RbK₃Na₂Sb₂ (space group #156); r2SCAN-L; calculated bandgap energy: 0.7 eV
Rb₂CaMgF₆ (space group #225); r2SCAN+D3(BJ) (remark: without LO-TO splitting); highest optical phonon frequency at Γ: 488 cm-1